Simulation summary

DFT (r2SCAN) run on BaLa2Ta2N6 in I4/mmm finished: crystallographic density Dx = 8.05 g cm⁻³, decomposition energy ΔEd (compound minus competing phases) = 25 meV/atom, E_coh = 6.45 eV per atom, Fermi-level density of states = 0.04 per eV per atom